Simulation summary

According to HSE06 hybrid DFT, a V_Ge (q = 0) center in Al3CrLa3Ge2 (space group P31m, No. 157) (27-atom cell) has a density of states N(E) averaged over approximately EF ± 0.4 eV of 0.346 states/eV per atom, a spin polarization around the Fermi energy of -5.08 %, a total spin moment per cell of 10.72 μ_B and a maximum spin magnetic moment on a single atom of 3.721 μ_B.

According to HSE06 hybrid DFT, a V_W (q = 0) center (next to 8 Mo) in Mo4W3 (space group I4/mmm, No. 139) (35-atom cell, W-rich) (remark: doubtful: it includes the strain energy of another functional's geometry) has an E_form of 3.85 eV.

At the HSE06 hybrid DFT level, In2TiTa5 (space group I4/mmm, No. 139) shows an E_form of 0.02 eV atom⁻¹.

In the lab, In2S3 (I41/amd) shows a formation enthalpy of -85 kcal/mol (298 K). According to AM05, In2S3 (space group I41/amd, No. 141) (remark: doubtful: it includes the strain energy of another functional's geometry) has an E_form of -0.52 eV atom⁻¹.

At the HSE12s level, a (100)-oriented AlAg2BO4 surface (space group I-4, No. 82) (7.2 Å film) shows a VBM depth below vacuum of 6.41 eV.

At the r2SCAN+SOC level, a V_Ag (q = 0) center (next to 8 Ag, 1 Mg and 3 Y) in Ag6YMg (space group C2/m, No. 12) (32-atom cell, from the pure elements) (remark: doubtful: it includes the strain energy of another functional's geometry) shows an E_form of 0.75 eV.

According to DFT (PBEsol), Zr substituting for W in TaWMo3 (space group I4mm) (1 in 5) has a density of states N(E) averaged over approximately EF ± 0.4 eV of 0.467 states/eV per atom.

According to r2SCAN meta-GGA, AgSbH6 (space group Fm-3m) has a mean atomic volume of 12.8 Å^3/atom.

According to r2SCAN meta-GGA, a Sc_Y center in PtYP (space group P-6m2, No. 187) (1 in 12) has a density of states N(E) averaged over approximately EF ± 0.4 eV of 0.355 states/eV per atom.

According to HSE06 hybrid DFT, a (100)-oriented IrCuS2 surface (space group P2/m, No. 10) (5.9 Å film) has a computed VBM–CBM gap of 1.49 eV.

At the SG4 level, a V_Sc (q = 0) center (14-fold site) in CuSc3 (space group Immm, No. 71) (36-atom cell) shows a density of states N(E) averaged over approximately EF ± 0.4 eV of 1.297 states/eV per atom.

At the DFT (PBEsol) level, Ba4Zn2In (space group R-3m) shows a mean atomic volume of 37.7 Å^3/atom.